Experimentally, Al2O3 (phase not stated) has a band gap of 9.0 eV (approximate). With DD-RSH-CAM, we obtain for rhombohedral Al2O3 in R3m a theoretical bandgap energy of 7.97 eV.
With HISS, we obtain for rhombohedral IrAl4 in R-3m a theoretical bandgap energy of 0.00 eV.
With HSE06, we obtain for cubic MgAuIn in F-43m (same cell size and shape as MgPtIn) a theoretical bandgap energy of 0.00 eV.
Calculations on La2Ir2Au in Immm with HSE06 yield a theoretical bandgap energy of 0.00 eV.